DFT results

[r²SCAN+rVV10 with independent particles and HSE06's gap, where absorption reaches 1 per μm] PbSn(OH)4 [C2], gap: HSE06, wavelength: 589, thickness: 500: optical absorption edge taken at α = 1 μm⁻¹ = 3.96 eV
[r²SCAN+rVV10 with independent particles and HSE06's gap, where absorption reaches 1 per μm] Rb2Se2 [P-62m] (remark: by direct transitions alone, 2.04 eV above the indirect gap): optical absorption edge taken at α = 1 μm⁻¹ = 3.92 eV
[r²SCAN+rVV10 with independent particles and HSE06's gap, where absorption reaches 1 per μm] Y4CdBr12 [C2/m] (remark: by direct transitions alone, 0.50 eV above the indirect gap): optical absorption edge taken at α = 1 μm⁻¹ = 1.43 eV
[r²SCAN with independent particles and HSE06's gap, where absorption reaches 1 per μm] Ga2Te3 [Cc] (remark: by direct transitions alone, 0.37 eV above the indirect gap): optical absorption edge taken at α = 1 μm⁻¹ = 1.73 eV
[r²SCAN with independent particles and HSE06's gap, where absorption reaches 1 per μm] YInSe2 [R-3m], gap: HSE06, wavelength: 589, thickness: 500 (remark: by direct transitions alone, 1.02 eV above the indirect gap): optical absorption edge taken at α = 1 μm⁻¹ = 2.27 eV
[r²SCAN with independent particles and HSE06's gap, where absorption reaches 1 per μm] LiMoO2(AsO4) [Pna21] (remark: by direct transitions alone, 0.15 eV above the indirect gap): optical absorption edge taken at α = 1 μm⁻¹ = 4.44 eV
[r²SCAN+rVV10 with independent particles and r²SCAN+rVV10's gap, where absorption reaches 1 per μm] CsScTe2 [P63/mmc], gap: own, wavelength: 589, thickness: 500 (remark: by direct transitions alone, 0.58 eV above the indirect gap): optical absorption edge taken at α = 1 μm⁻¹ = 1.70 eV
[r²SCAN with independent particles and G0W0's gap, where absorption reaches 1 per μm] CaAs2O6 [P-31m] (remark: by direct transitions alone, 0.32 eV above the indirect gap): optical absorption edge taken at α = 1 μm⁻¹ = 6.99 eV
[r²SCAN with independent particles and HSE06's gap, where absorption reaches 1 per μm] BiAuO2 [P21/m], gap: HSE06, wavelength: 589, thickness: 500 (remark: by direct transitions alone, 0.66 eV above the indirect gap): optical absorption edge taken at α = 1 μm⁻¹ = 2.51 eV
[r²SCAN with independent particles and r²SCAN's gap, where absorption reaches 1 per μm] cubic antiperovskite Na3HTe (remark: by direct transitions alone, 0.18 eV above the indirect gap): optical absorption edge taken at α = 1 μm⁻¹ = 3.57 eV
[an independent-particle absorption spectrum (r²SCAN, shifted to HSE06's gap)] ordered In0.5Ga0.5Te [R3m] (remark: by direct transitions alone, 0.38 eV above the indirect gap): optical absorption edge taken at α = 1 μm⁻¹ = 0.99 eV
[an independent-particle absorption spectrum (r²SCAN+rVV10, shifted to HSE06's gap)] Be3AsP [Cc]: optical absorption edge taken at α = 1 μm⁻¹ = 2.48 eV, electronic contribution to the relative permittivity at the independent-particle level = 9.67, difference in optical absorption threshold between polarizations = 0.23 eV, calculated optical absorption edge minus bandgap = 1.29 eV
[r²SCAN with independent particles and r²SCAN's gap, where absorption reaches 1 per μm] GeSiHI [P3m1]: optical absorption edge taken at α = 1 μm⁻¹ = 1.17 eV
[r²SCAN with independent particles and HSE06's gap, where absorption reaches 1 per μm] HfZrO2Se2 [P21] (remark: by direct transitions alone, 0.69 eV above the indirect gap): optical absorption edge taken at α = 1 μm⁻¹ = 3.72 eV
[r²SCAN with independent particles and HSE06's gap, where absorption reaches 1 per μm] Y2TiSiO7 [Cm], gap: HSE06, wavelength: 589, thickness: 500 (remark: by direct transitions alone, 0.12 eV above the indirect gap): optical absorption edge taken at α = 1 μm⁻¹ = 6.28 eV
[r²SCAN+rVV10 with independent particles and HSE06's gap, where absorption reaches 1 per μm] Tc4O11F6 [P-1]: optical absorption edge taken at α = 1 μm⁻¹ = 3.17 eV